Computed values

* NbAl3 (niobium trialuminide) (space group No. 139), Re_Al, the lowest of the inequivalent sites, rich limits set by the pure elements or spontaneous vacancies, ignoring other compounds: PBEsol on r2SCAN geometries (remark: not checked against measurements) solution energy of Re under Nb-rich conditions, relative to bulk Re 1.56 eV, solution energy of Re under Al-rich conditions, relative to bulk Re 2.13 eV